First-principles data

Task: estimate the DFT-LDA result for orthorhombic Ag<sub>2</sub>SbAsSe<sub>4</sub> in Imma.
Answer: N(E) within ~0.4 eV of E<sub>F</sub> 0.180 states/eV per atom

Task: estimate the DFT-LDA result for trigonal TaWS<sub>2</sub>Se<sub>2</sub> in P-3m1.
Answer: N(E) within ~0.4 eV of E<sub>F</sub> 0.345 states/eV per atom

Q: What does r2SCAN meta-GGA give for orthorhombic SnSi<sub>2</sub> in Pmna?
A: The N(E) within ~0.4 eV of E<sub>F</sub> is 0.099 states/eV per atom.

Task: estimate the BEEF-vdW result for orthorhombic Pt<sub>5</sub>Al<sub>6</sub> in Immm.
Answer: N(E) within ~0.4 eV of E<sub>F</sub> 0.315 states/eV per atom

Q: What does DFT (PBEsol) give for monoclinic Ti<sub>5</sub>Te<sub>6</sub>Se<sub>2</sub> in C2/m (on the lattice of Hf5Te6Se2)?
A: The N(E) within ~0.4 eV of E<sub>F</sub> is 0.852 states/eV per atom, the DOS spin polarization near E<sub>F</sub> is 15.40 % and the highest spin magnetic moment among all atomic sites is 0.428 μ_B.

Task: estimate the vdW-DF result for tetragonal ordered Ba<sub>2.5</sub>Sr<sub>0.5</sub>LaIn<sub>4</sub> in I4/mmm.
Answer: N(E) within ~0.4 eV of E<sub>F</sub> 0.724 states/eV per atom

Q: What does DFT (PBEsol) give for orthorhombic Fe<sub>5</sub>In<sub>2</sub>Si in Fmmm (on the lattice of Fe5Al2Si)?
A: The N(E) within ~0.4 eV of E<sub>F</sub> is 0.901 states/eV per atom and the highest spin magnetic moment among all atomic sites is 2.035 μ_B.

Task: estimate the vdW-DF-cx result for WVSTe3 in P3m1 (on the lattice of WMoSTe3).
Answer: N(E) within ~0.4 eV of E<sub>F</sub> 0.382 states/eV per atom, DOS spin polarization near E<sub>F</sub> -14.72 % and highest spin magnetic moment among all atomic sites 0.941 μ_B

Task: estimate the SG4 result for rhombohedral W<sub>4</sub>SO<sub>7</sub> in R3.
Answer: N(E) within ~0.4 eV of E<sub>F</sub> 0.484 states/eV per atom

Task: estimate the r2SCAN meta-GGA result for Ge5Si4C3 in Pm.
Answer: N(E) within ~0.4 eV of E<sub>F</sub> 0.069 states/eV per atom

Task: estimate the DFT (PBEsol) result for tetragonal Ti<sub>2</sub>NbCu<sub>6</sub>Al<sub>3</sub> in P4/mmm (-0.5% biaxial strain in the (001) plane).
Answer: N(E) within ~0.4 eV of E<sub>F</sub> 0.615 states/eV per atom, DOS spin polarization near E<sub>F</sub> 0.70 %, highest spin magnetic moment among all atomic sites 0.424 μ_B, total energy per atom referenced to zero strain 0.346 meV atom⁻¹ and mean in-plane normal stress in the tension-positive convention -0.778 GPa

Task: estimate the r2SCAN+rVV10 result for orthorhombic hafnium pentatelluride (HfTe<sub>5</sub>) in Cmcm (on the lattice of CrTe5).
Answer: N(E) within ~0.4 eV of E<sub>F</sub> 0.149 states/eV per atom, polycrystalline shear modulus in the Voigt-Reuss-Hill approximation 17.68 GPa, VRH Young's modulus 45.54 GPa and Hill-averaged Poisson ratio 0.288

Q: What does rVV10 give for rhombohedral Si<sub>7</sub>C<sub>5</sub>Ge<sub>2</sub> in R3m?
A: The N(E) within ~0.4 eV of E<sub>F</sub> is 0.207 states/eV per atom.

Q: What does DFT-LDA give for monoclinic Ni<sub>2</sub>BiSbAs<sub>2</sub> in P2<sub>1</sub>?
A: The N(E) within ~0.4 eV of E<sub>F</sub> is 0.445 states/eV per atom.

Task: estimate the DFT (PBEsol) result for tetragonal CrSn<sub>2</sub> in I4/mcm.
Answer: N(E) within ~0.4 eV of E<sub>F</sub> 0.793 states/eV per atom

Task: estimate the HSE06 hybrid DFT result for orthorhombic Cu<sub>2</sub>CdSiS<sub>4</sub> in Aem2.
Answer: N(E) within ~0.4 eV of E<sub>F</sub> 0.108 states/eV per atom

Task: estimate the r2SCAN meta-GGA result for Sr3NbFe2S9 in P-3m1.
Answer: N(E) within ~0.4 eV of E<sub>F</sub> 0.433 states/eV per atom, DOS spin polarization near E<sub>F</sub> -30.33 % and highest spin magnetic moment among all atomic sites 3.337 μ_B

Q: What does DFT (PBEsol) give for tetragonal Sr<sub>2</sub>NiO<sub>3</sub>Cl in P4/nmm?
A: The N(E) within ~0.4 eV of E<sub>F</sub> is 0.355 states/eV per atom, the DOS spin polarization near E<sub>F</sub> is 18.44 %, the polycrystalline shear modulus in the Voigt-Reuss-Hill approximation is 42.49 GPa, the VRH Young's modulus is 104.5 GPa, the elastic constant C<sub>11</sub> is 161.4 GPa and the elastic constant C<sub>12</sub> is 70.82 GPa.

Task: estimate the DFT (PBEsol) result for triclinic W<sub>6</sub>Mo<sub>3</sub>Cr<sub>3</sub>C<sub>7</sub>N<sub>5</sub> in P1.
Answer: N(E) within ~0.4 eV of E<sub>F</sub> 0.326 states/eV per atom

Q: What does rVV10 give for Mo4ZrSTe9 in Cm?
A: The N(E) within ~0.4 eV of E<sub>F</sub> is 0.407 states/eV per atom.

Task: estimate the PBEsol+SOC result for orthorhombic Ni<sub>5</sub>Si in Cmmm (no spin).
Answer: N(E) within ~0.4 eV of E<sub>F</sub> 1.218 states/eV per atom

Q: What does r2SCAN meta-GGA give for rhombohedral MgMn<sub>6</sub>Se<sub>5</sub>Te<sub>2</sub> in R3m (on the lattice of MgZn6Se5Te2)?
A: The N(E) within ~0.4 eV of E<sub>F</sub> is 0.183 states/eV per atom, the DOS spin polarization near E<sub>F</sub> is -79.69 % and the highest spin magnetic moment among all atomic sites is 4.455 μ_B.

Task: estimate the r2SCAN-L result for rhombohedral MnCr<sub>2</sub>GeS<sub>6</sub> in R3 (R3 order with 75% unlike pairs).
Answer: N(E) within ~0.4 eV of E<sub>F</sub> 0.349 states/eV per atom, DOS spin polarization near E<sub>F</sub> 35.29 % and highest spin magnetic moment among all atomic sites 4.013 μ_B

Task: estimate the WC result for monoclinic Mg<sub>2</sub>Ta<sub>3</sub>O<sub>8</sub> in C2/m (on the lattice of Mg2V3O8) (remark: doubtful: a missing or small moment may come from starting with too little spin, or none).
Answer: N(E) within ~0.4 eV of E<sub>F</sub> 0.261 states/eV per atom

Q: What does DFT (PBEsol) give for rhombohedral Zr<sub>2</sub>OsCo in R-3m (remark: not the ground state)?
A: The N(E) within ~0.4 eV of E<sub>F</sub> is 0.661 states/eV per atom and the highest spin magnetic moment among all atomic sites is 0.875 μ_B.

Task: estimate the DFT-LDA result for VMo2TaSe8 in P3m1 (+1.5% uniaxial strain along [11-20]).
Answer: N(E) within ~0.4 eV of E<sub>F</sub> 0.350 states/eV per atom, DOS spin polarization near E<sub>F</sub> -6.14 % and highest spin magnetic moment among all atomic sites 0.748 μ_B

Q: What does optB88-vdW give for monoclinic BaCa<sub>2</sub>Ag<sub>3</sub>O<sub>6</sub> in C2/m (on the lattice of BaSr2Ag3O6)?
A: The N(E) within ~0.4 eV of E<sub>F</sub> is 0.183 states/eV per atom.

Q: What does OFR2 give for In8N3As4Bi in P3m1?
A: The N(E) within ~0.4 eV of E<sub>F</sub> is 0.171 states/eV per atom.

Q: What does SG4 give for orthorhombic CuSnBi in Fddd?
A: The N(E) within ~0.4 eV of E<sub>F</sub> is 0.404 states/eV per atom.

Task: estimate the HSE06 hybrid DFT result for Mg4La4BiAs3O2 in Amm2 (on the lattice of Mg4La4BiSb3O2).
Answer: N(E) within ~0.4 eV of E<sub>F</sub> 0.386 states/eV per atom

Task: estimate the HSE06 hybrid DFT result for rhombohedral Ta<sub>7</sub>Ni<sub>6</sub> in R-3m.
Answer: N(E) within ~0.4 eV of E<sub>F</sub> 0.628 states/eV per atom

Task: estimate the r2SCAN meta-GGA result for SrCaNi8Sn4 in I422 (+1.6% biaxial strain in the (110) plane).
Answer: N(E) within ~0.4 eV of E<sub>F</sub> 0.698 states/eV per atom, total energy per atom referenced to zero strain 3.329 meV atom⁻¹ and mean in-plane normal stress in the tension-positive convention 2.124 GPa